Calculated properties

Task: estimate the PET-OMat-S+D3(BJ) (machine-learned potential) result for InGa<sub>3</sub>Se<sub>4</sub> in Cm.
Answer: formation energy per atom -0.5 eV atom⁻¹

Q: What does DFT (r2SCAN) give for InGaBi<sub>2</sub> in R-3m (remark: doubtful: it includes the strain energy of another functional's geometry)?
A: The formation energy per atom is 0.1 eV atom⁻¹.